Calculated properties

formula  system  method  remark  result
clean Ge(100)-p(2×2) with buckled dimers  surface Ge atom (bonded to 3 Ge, and to Hf of the adsorbate; 0.2 Å below the adsorbate-free surface's top heavy atom; one of 2 alike) beside intact adsorbed Hf(NMe2)4, areal coverage of 0.78 per square nanometer  PBEsol ΔSCF on r2SCAN+rVV10 geometries  its lab check passed, but had no case like this; a 3p hole stands in for the 3d one  Ge 3d5/2 binding energy (referenced to the vacuum level of the adsorbate-free surface, calibrated to one measured line) 33.30 eV; germanium 3d5/2 core-electron binding energy shift (ΔCEBE) from the same level in the substrate -0.52 eV
amorphous GaZnO_x (Ga/Zn = 2/1)  O atom (bonded to 3 Ga; 3.20 Å from the defect) at interstitial H (charge -1; as H on metal; nearest metals Ga at 1.6 Å, Zn at 1.9 Å, Ga at 3.0 Å, Ga at 3.3 Å and Ga at 3.6 Å)  DFT (r2SCAN)  not checked against measurements; a learned potential made the glass; usually not the lowest form at this charge; includes a lasting rearrangement of the glass; without the cell's charged background, about 0.2 eV higher per unit of positive charge; with the core hole its sign may differ  initial-state O 1s core-level binding energy shift relative to the O average in the defect-free film 0.54 eV; O 1s binding energy shift in the initial-state approximation, relative to the same atom without the defect 0.24 eV